crystal; system; theory; remark; result
low-cristobalite SiO2 (101) facet carrying trimethylsilyloxy groups at 2.4/nm² and OH at 2.4/nm²; "N atom (in NH; bonded to H, and to C and Si of the surface; accepting an H bond from O, donating an H bond to O) of reacted NH (turned into CH4N (with CH3 from the slab, on Si)), adsorbate coverage of 0.61 per nm²"; HSE06 ΔSCF on r2SCAN+rVV10 geometries; "not checked against measurements; one of several forms of this termination; other products may be lower"; N 1s CLS relative to N coordinated to 3 H in an isolated NH3 molecule -1.96 eV
amorphous Al2O3 with a surface OH density of 7.2 nm⁻²; "N atom (in a molecule with no bond to the surface; bonded to 2 C and Si; accepting an H bond from O) of intact adsorbed SiMe3(NEt2), adsorbate coverage of 0.90 per nm²"; PBEsol ΔSCF on r2SCAN+rVV10 geometries; "not checked against measurements; one small patch, and a learned potential made the glass; the surface is metastable, as it has a lower form"; core-level N 1s binding-energy shift (relative to N bonded to 2 C and Si in gaseous SiMe3(NEt2)) 0.15 eV
HfO2(-111) (monoclinic, hydroxylated, 2.3 terminal OH nm⁻² + 2.3 bridging OH nm⁻²); "N atom (in C6H18N3Sn; bonded to 2 C and Sn, and to Hf of the surface; one of 2 alike) of the adsorbed product of the step O-H* + Sn(NMe2)4 → O-Sn(NMe2)3* + HNMe2, adsorbate coverage of 0.76 per nm²"; PBEsol ΔSCF on r2SCAN+rVV10 geometries; "not checked against measurements; the product may have lower forms"; ΔEB(N 1s) vs. gas-phase Sn[N(CH3)2]4 (N bonded to 2 C and Sn) 0.00 eV
hydroxylated monoclinic ZrO2(-111), with 4.5 bridging OH per nm²; "N atom (in C10H31N5Ta; bonded to H, 2 C and Ta; donating an H bond to O) of reacted Ta(NMe2)5 (turned into C10H31N5Ta (with H from the slab, on O)), coverage 0.75 per nm²"; PBEsol ΔSCF on r2SCAN+rVV10 geometries; "not checked against measurements; other products may be lower"; N 1s core-level shift vs. N bonded to 2 C and Ta in gas-phase Ta(NMe2)5, averaged over 5 such atoms 1.20 eV
bare β-Si3N4 (0001) surface; "N atom (bonded to 2 C and Si, and to Si of the surface; N-C 1.51 to 1.52 Å, N-Si 1.93 Å, N-surface Si 1.86 Å) of intact adsorbed SiH2(NEt2)2, adsorbate coverage of 0.67 per nm²"; r2SCAN ΔSCF on r2SCAN+rVV10 geometries; "not checked against measurements; the surface is metastable, as it has a lower form; partly dissociated, with a bond stretched by over 18%; at best metastable, as a reacted form is lower"; "ΔBE(N 1s) relative to N bonded to 2 C and Si in vapor-phase SiH2(NEt2)2 1.60 eV; initial-state part of the N 1s shift (relative to N bonded to 2 C and Si in gaseous SiH2(NEt2)2) 2.95 eV; final-state (screening) part of the N 1s shift (relative to N bonded to 2 C and Si in gaseous SiH2(NEt2)2) -1.35 eV"
Si3N4 on Si(001); "N atom (bonded to 3 Si at 1.75 to 1.77 Å; 2.2 Å from the defect's centre; 4.4 Å into the amorphous Si3N4 from the interface) at interstitial H (charge -1; 4.6 Å into the amorphous Si3N4 from the interface) in a stack"; r2SCAN ΔSCF on HSE06 geometries; "atoms' shifts narrowly missed their lab check; one small model of the interface"; N 1s binding energy shift relative to the average inside the defect-free amorphous Si3N4 -0.29 eV
clean (110) surface of GaAs; "N atom (bonded to 2 C and Zr, and to Ga of the surface; one of 2 alike) of intact adsorbed Zr(NMe2)4, adsorbate coverage of 0.74 per nm²"; HSE06 ΔSCF on r2SCAN+rVV10 geometries; not checked against measurements; N 1s binding energy shift with respect to N bound to 2 C and one Zr in gas-phase TDMAZr 0.85 eV
bare 4H-polytype SiC(11-20); N atom (bonded to 2 C and Hf) of intact adsorbed Hf(NMe2)4, adsorbate coverage of 0.93 per nm²; HSE06 ΔSCF on r2SCAN+rVV10 geometries; "not checked against measurements; partly dissociated, with a bond stretched by over 18%"; shift of the nitrogen 1s binding energy from that of nitrogen bonded to 2 C and one Hf in tetrakis(dimethylamino)hafnium vapour 1.47 eV